Formula; Symmetry; Method; Result
CuZrTaS5; Cmc2_1, orthorhombic; r2SCAN+rVV10; "density 4.83 g/cm³; energy above competing phases 48 meV/atom; cohesive energy 5.43 eV/atom"
ErRu3C; Pm-3m; anisotropic Eliashberg theory in r2SCAN; superconducting temperature by anisotropic Eliashberg theory in r2SCAN 0.0 K